orthorhombic CaCoSi2 (space group No. 63) by r²SCAN → volume 16.6 Å^3/atom
orthorhombic HoMnSi (space group No. 62) by r²SCAN (remark: 4f moments left out) → largest local moment 3.59 Bohr magnetons, saturation magnetisation μ_0M_s 0.00 T, Fermi-level spin polarization magnitude 0.00 %, energy by which FM order is favored over the best competing order -130 meV per magnetic atom
monoclinic NaCuZn2F7 (space group No. 15) by r2SCAN+U+rVV10 → computed band-gap energy 2.33 eV
CoMnV4O12 (space group C2/m) by r2SCAN+U (remark: the magnetic order is undecided) → total magnetic moment per atom 0.11 μ_B/atom